| Formula | Space group | Case | Method | Remark | Result |
|---|---|---|---|---|---|
| Si | Fd-3m | ordered alloy with B on 1 of 32 Si sites, neutral Si31B cell of symmetry I-43m, in shear on (111) along [11-2], other stresses relaxed | RPBE | - | true (Cauchy) shear stress when sheared by 35% 7.53 GPa |
| AlN (aluminum nitride) | #186 | periodically ordered alloy containing 1 B_Al per 6 Al lattice sites, wurtzite, charge-neutral Al$_{5}$BN$_{6}$ supercell, space group P31m, (10$\bar{1}$0)[$\bar{1}$2$\bar{1}$0] shear, other stress components relaxed | DFT-PBEsol | - | true (Cauchy) shear stress when sheared by 21% 18.6 GPa; true (Cauchy) shear stress when sheared by 24.5% 18.3 GPa |
| Ir (iridium) | #225 | (111)[1$\bar{1}$0] shear loading, all other σ$_{ij}$ = 0 | DFT-PBEsol | - | true (Cauchy) shear stress when sheared by 1.4% 3.03 GPa; true (Cauchy) shear stress when sheared by 3.5% 7.52 GPa; true (Cauchy) shear stress when sheared by 7% 14.4 GPa; true (Cauchy) shear stress when sheared by 10.5% 20.0 GPa |
| InP (indium phosphide) | #216 | (111)[$\bar{1}$$\bar{1}$2] shear loading, all other σ$_{ij}$ = 0 | DFT-PBEsol | past the first instability in r2SCAN | true (Cauchy) shear stress when sheared by 31.5% 7.88 GPa; true (Cauchy) shear stress when sheared by 35% 7.59 GPa |
| GaN (gallium nitride) | #186 | periodically ordered alloy containing 1 Al_Ga per 8 Ga lattice sites, wurtzite, charge-neutral Ga$_{7}$AlN$_{8}$ supercell, space group P3m1, (10$\bar{1}$0)[$\bar{1}$2$\bar{1}$0] shear, other stress components relaxed | DFT-PBEsol | - | true (Cauchy) shear stress when sheared by 21% 17.8 GPa; true (Cauchy) shear stress when sheared by 24.5% 18.9 GPa; true (Cauchy) shear stress when sheared by 26.7% 19.0 GPa; true (Cauchy) shear stress when sheared by 28% 19.0 GPa; true (Cauchy) shear stress when sheared by 28.9% 18.9 GPa |
| RuAl (ruthenium aluminide) | #221 | sheared along [001] on the (110) plane with hydrostatic pressure held at 8 GPa, remaining stresses relaxed, stress and strain referenced to the hydrostatically compressed crystal | RPBE | past the first instability in r2SCAN | true (Cauchy) shear stress when sheared by 21% 18.7 GPa; true (Cauchy) shear stress when sheared by 24.5% 18.7 GPa; true (Cauchy) shear stress when sheared by 28% 18.3 GPa |